DFT results

YFe5P3 (space group Pnma) | DFT (r2SCAN) (remark: metallic, and in good metals electrons carry most of the heat) | K/μ: 1.75 | v_l: 5.93 km/s | speed of sound (transverse waves): 3.38 km/s | average sound velocity: 3.75 km/s | Debye temperature (Θ_D): 471 K | minimal lattice thermal conductivity (k_min): 1.3 W m-1 K-1
HfCo4Rh (space group F-43m) | DFT (r2SCAN) | density of states at the Fermi level with spin-orbit coupling: 0.76 per eV per atom | cohesion energy calculated with SO coupling: 5.23 eV/atom
RbPbAsO4 (space group P2_1/m, No. 11) | hybrid DFT (HSE06) | calculated energy band gap: 4.64 eV
Ca4RhN (space group C2/c, No. 15) | DFT (r2SCAN) | imaginary part of the interband dielectric function at 0.5 eV: 42 | imaginary part of the interband dielectric function at 0.75 eV: 16 | imaginary part of the interband dielectric function at 1 eV: 9.9 | imaginary part of the interband dielectric function at 1.25 eV: 8.6 | imaginary part of the interband dielectric function at 1.5 eV: 8.8 | imaginary part of the interband dielectric function at 2 eV: 8.8
β-LiUO2(AsO4) | DFT (r2SCAN) | non-SOC r2SCAN band gap: 2.66 eV
RhPdAs (space group P4/nmm, No. 129) | hybrid DFT (HSE06) | calculated energy band gap: 0.00 eV
La3Pd6Sn5 (space group Pmmn, No. 59) | DFT (r2SCAN) | ρλ product along the least favorable axis: 49.4 ×10⁻¹⁶ Ω m²
(NH4)2Ni(H2P2O7)2·2H2O (space group P-1, No. 2) | r2SCAN+U+rVV10 | nearest-neighbour H–O distance: 0.98 Å | nearest-neighbour N–H distance: 1.03 Å | nearest-neighbour P–O distance: 1.50 Å | nearest-neighbour Ni–O distance: 2.04 Å